Computed values

| Formula | Symmetry | Case | Method | Average surface stress (f_xx + f_yy)/2 (positive in tension) [N/m] |
|---|---|---|---|---|
| monoclinic Mg₂Pd₄Ga₃(113) | C2/m | top layer Mg₂Pd₄Ga₃, then Mg₂Pd₄Ga₃ | r2SCAN | 2.0 |
| tetragonal BiAuOTe(111) | P4/nmm | top layer half a layer of Au, then Bi | r2SCAN | 0.5 |
| orthorhombic Ba₃Sr₄O₇(001) | Immm | top layer half a layer of BaO, then SrO | r2SCAN | 0.7 |
| tetragonal AgIn₅Te₈(103) | P4̄2m | top layer half a layer of AgIn, then 2 Te | r²SCAN+rVV10 | 0.2 |
| Ti2Cu3 | P4/nmm | (100) surface, ending in Ti2Cu3 over Ti2Cu3 | r2SCAN | 1.8 |
| hexagonal Gd₆FeBi₂(101̄0) | P6̄2m | top layer Gd, then Bi | r²SCAN+rVV10 | 0.3 |
| K2SrNb6Cl18 | R-3 | (01-12) surface, ending in Cl over K, 2 Cl and Nb | r2SCAN | 0.1 |
| hexagonal LaNiP(101̄0) | P6₃/mmc | top layer half a layer of La, then NiP | r2SCAN | -0.8 |
| tetragonal Ta₃Si(100) | P4₂/n | top layer Ta, then Si and Ta | r2SCAN | 2.0 |
| orthorhombic Ni₃Ge₂(100) | Pmma | top layer half a layer of NiGe₂, then 2 Ni | r2SCAN | 1.4 |
| monoclinic Ba₈NiPdAu₂(101̄) | P2/m | top layer 2 Ba, then 2 Ba and NiPdAu₂ | r2SCAN | 0.2 |
| Zr5AlPb3 | P63/mcm | (0001) surface, ending in half a plane of Zr2Al over Zr3Pb3 | r2SCAN | 1.6 |
| orthorhombic Mn₃B₄(011) | Immm | top layer half a layer of Mn, then Mn and B | r2SCAN | 0.1 |
| orthorhombic SnSO₄(001) | Pnma | top layer O, then O and S | r²SCAN+rVV10 | 0.2 |
| rhombohedral Ca₂LaAg₂Al₇(011̄2) | R3̄m | top layer AgAl₂, then Ca | r2SCAN | 1.2 |
| NbTe4 | P4/mcc | (110) surface, ending in Te over Te and Nb | r²SCAN+rVV10 | -0.2 |
| Ba4LaO5 | I4 | (110) surface, ending in Ba over O | r2SCAN | 1.0 |
| monoclinic Mo₂S₃(101̄) | P2₁/m | top layer S, then S and MoS | r2SCAN | 0.8 |
| trigonal BaPt₂O₆(101̄2) | P3̄1m | top layer half a layer of BaO₂, then O | r2SCAN | 0.0 |
| rhombohedral ScHfN₂(0001) | R3̄m | top layer half a layer of Sc, then N | r2SCAN | 0.0 |
| monoclinic BaMoO₃(SeO₃) | P2₁/c | (010) facet, top layer half a layer of O, then O, Mo, half a layer of O and Se | r2SCAN | 0.2 |
| TaCoB2 | Pnma | (101) surface, ending in 2 Co over 2 B | r2SCAN | 4.6 |
| cubic ZrNi₄Sn(110) | F4̄3m | top layer half a layer of Ni, then ZrNi₂Sn | r2SCAN | 2.2 |
| CaCo2P2 | I4/mmm | (101) surface, ending in P over Co | r2SCAN | 0.9 |